Within MS0, Te-site Sb in S5 Te1 Ti3 in P3m1 (substitution level 1/4) is found to have a density of states within about 0.4 eV of the Fermi energy of 0.318 states/eV per atom. BaPdGa in P63/mmc was studied in hybrid DFT (HSE06), where its density of states within about 0.4 eV of the Fermi energy equals 0.665 states/eV per atom. Within DFT (r2SCAN), a neutral Sc vacancy defect (15-fold site) in Sc5 Si3 in P6₃/mcm (32-atom supercell) is found to have a density of states within about 0.4 eV of the Fermi energy of 0.653 states/eV per atom. Within hybrid DFT (HSE06), a neutral W vacancy defect (next to 1 Ge and 9 Si) in Ge2 Si8 V1 W4 in Fmm2 (45-atom supercell) is found to have a density of states within about 0.4 eV of the Fermi energy of 0.220 states/eV per atom. Al-site Nb in Al12 Mo1 in Im3̄ (substitution level 1/48) was studied in DFT (PBEsol), where its density of states within about 0.4 eV of the Fermi energy equals 0.368 states/eV per atom. Within mTASK, Ge4 Ta1 Zr5 in P4/m is found to have a density of states within about 0.4 eV of the Fermi energy of 0.540 states/eV per atom. Ba5NbN4F2 in Amm2 was studied in DFT (r2SCAN), where its density of states within about 0.4 eV of the Fermi energy equals 0.194 states/eV per atom. Within hybrid DFT (HSE06), Ga-site Pb in Ga1 Ge4 Rh3 Y2 in P4̄m2 (substitution level 1/4) is found to have a density of states within about 0.4 eV of the Fermi energy of 0.346 states/eV per atom. Within DFT (PBEsol), neutral interstitial Rh in Ir2 Mg3 Rh1 Sn3 in P6̄2m (27-atom supercell) is found to have a density of states within about 0.4 eV of the Fermi energy of 0.468 states/eV per atom. Within HSE12s, Fe1 O6 Sc2 Sr1 in R3̄ is found to have a density of states within about 0.4 eV of the Fermi energy of 0.271 states/eV per atom, a near-EF spin polarization of 99.99 % and a highest spin magnetic moment among all atomic sites of 3.983 μ_B. A neutral Co vacancy (next to 7 Si) in Ru3Co5Si8 in R3 (32-atom cell) was studied in DFT (PBEsol), where its density of states within about 0.4 eV of the Fermi energy equals 0.536 states/eV per atom, its near-EF spin polarization equals -5.02 %, its total spin moment ms of the cell equals 1.289 μ_B and its highest spin magnetic moment among all atomic sites equals 0.318 μ_B. Within hybrid DFT (HSE06), RuRh3Al4 in Pmmm is found to have a density of states within about 0.4 eV of the Fermi energy of 0.135 states/eV per atom. Ca substituting for V in A15 V3Pd in Pm-3n (4.17% Ca) was studied in hybrid DFT (HSE06), where its density of states within about 0.4 eV of the Fermi energy equals 0.784 states/eV per atom. Within N12, Co-site Ni (site 2 of 4) in Co7 Mn3 Pt2 in Pm (substitution level 1/14) is found to have a density of states within about 0.4 eV of the Fermi energy of 1.569 states/eV per atom, a near-EF spin polarization of 37.52 %, a total spin moment ms of the cell of 18.83 μ_B and a highest spin magnetic moment among all atomic sites of 2.487 μ_B. Within r2SCAN+SOC, a neutral Sc-on-Sn antisite defect in N2 Sc3 Sn1 in P6₃/mmc (36-atom supercell) is found to have a density of states within about 0.4 eV of the Fermi energy of 0.380 states/eV per atom. Within mBEEF, ordered PtNiGe₁.₂₅Si₀.₇₅ in Cm is found to have a density of states within about 0.4 eV of the Fermi energy of 0.310 states/eV per atom. C1 O2 Zr6 in P3̄1m was studied in DFT (PBEsol), where its density of states within about 0.4 eV of the Fermi energy equals 0.852 states/eV per atom, its G_VRH equals 69.62 GPa, its Hill-averaged Young's modulus equals 183.8 GPa, its elastic constant C11 equals 279.2 GPa, its elastic constant C12 equals 120.6 GPa and its elastic constant C13 equals 111.8 GPa. Within hybrid DFT (HSE06), ordered Ga₁.₅Al₀.₅NAs in Pm is found to have a density of states within about 0.4 eV of the Fermi energy of 0.076 states/eV per atom. Mg-site In in La1 Mg4 Y1 in F4̄3m (substitution level 1/32) was studied in MS1, where its density of states within about 0.4 eV of the Fermi energy equals 0.950 states/eV per atom. Within hybrid DFT (HSE06), Sn substituting for Al in Zr3AlC2 MAX phase in P63/mmc (1 in 6) is found to have a density of states within about 0.4 eV of the Fermi energy of 0.213 states/eV per atom. Within DFT (LDA), Al-site In (10-fold site) in Al2 Ni1 in I4/mmm (substitution level 1/20) is found to have a density of states within about 0.4 eV of the Fermi energy of 0.386 states/eV per atom. Within r2SCAN+SOC, Al-site Si in Al2 Cu1 Mn1 Pt2 Ti2 in P4̄m2 (substitution level 1/8) is found to have a density of states within about 0.4 eV of the Fermi energy of 0.436 states/eV per atom. Within DFT (LDA), Co-site Ir (13-fold site) in Co5 Fe7 Pd2 in P4/mmm (Ir doping level: 20%) is found to have a density of states within about 0.4 eV of the Fermi energy of 1.117 states/eV per atom, a near-EF spin polarization of -40.16 %, a total spin moment ms of the cell of 25.43 μ_B and a highest spin magnetic moment among all atomic sites of 2.689 μ_B. Within DFT (PBEsol), a neutral Al vacancy defect (next to 11 Al and 1 Pt) in Al8 Pt1 in I4/mmm (27-atom supercell) is found to have a density of states within about 0.4 eV of the Fermi energy of 0.407 states/eV per atom.